Compound	Case	Theory	Remark	Trap energy E_T − E_V for the +1/-1 transition, referenced to the Si valence band [eV]
H interstitial near the interfaces of a HfO2/SiO2/Si(110) gate stack	6.5 Å into the Si from interface 1, the upper (110) face of Si against SiO2, bonded to 2 Si at charge +1, bonded to 1 Si at charge -1	DFT (r2SCAN)	one site in one model; the same calculation in HSE06 missed its lab check	0.57